Calculated properties

| formula | system | theory | remark | quadrupole coupling C_Q of ¹⁷O [MHz] | field-gradient asymmetry η |
|---|---|---|---|---|---|
| amorphous In-Ga-Zn oxide (In:Ga:Zn = 1:3:2) | O atom (bonded to 2 Ga and 1 Zn; to 1 In, 2 Ga and 1 Zn without the defect; 1.71 Å from the defect) at an O vacancy holding two H (charge +2; as one H on metal and a hydroxyl; the missing O was bonded to 1 Ga and 3 Zn; nearest metals Ga at 1.7 Å, Zn at 2.1 Å, Zn at 2.2 Å, Zn at 2.7 Å and Ga at 3.0 Å) | r2SCAN | such values missed their lab check; a learned potential made the glass; includes a lasting rearrangement of the glass | 3.25 | 0.64 |